Simulation summary

## Ta-V-Mn compound TaVMn₂ [Fm-3m, #225]
r2SCAN results
magnetization M: 0.00 μB per atom

## barium ruthenium oxide BaRu₂O₅ [P3m1, #156]
r2SCAN results
remark: the magnetic order is undecided
magnetization M: 0.06 μB per atom